hybrid DFT (HSE06) predicts that Lu3Mg2GaHf2O12 in I41/acd has a calculated min. direct gap of 5.89 eV.

DFT (r2SCAN) gives the (111) facet of tetragonal AlNiPt2 in P4/mmm, tetragonal an E_surf of 1.82 J/m^2.